Calculated properties

Compound, System, Theory, Remark, Net Cu growth per cycle (400 °C) [atoms/nm²]
thermal ALD cycle [CuCl]3/purge/SiH(CH3)3/purge for Cu growth on Cu(111), "doses: 10 Pa for 2 s then 100 Pa for 10 s, with 5 s purges", a mean-field microkinetic model on optB88-vdW//rev-vdW-DF2 (worse than guessing on published processes), "this model missed its lab check; growth may be false or begin too cold, as the functionals may put it too far downhill; unlimited, CVD-like growth from an endless supply of gas; growth counts as unlimited only by its amount, and may be saturated", 38